DFT results

Fe1 Ni4 (I4/m), transition: Curie by r²SCAN linear response => MFA Curie temperature from linear-response J_ij 1545 K, θ_CW (linear response) 1545 K, magnon band width W_mag (linear-response method) 175 meV, D_sw (linear response) 504 meV Å²
L12 Fe3Ga (Pm-3m), transition: Curie by r²SCAN linear response => MFA Curie temperature from linear-response J_ij 1805 K, θ_CW (linear response) 1805 K, magnon band width W_mag (linear-response method) 524 meV
L12 MnNi₃, transition: Curie by r²SCAN linear response => MFA Curie temperature from linear-response J_ij 1801 K, θ_CW (linear response) 1801 K, magnon band width W_mag (linear-response method) 242 meV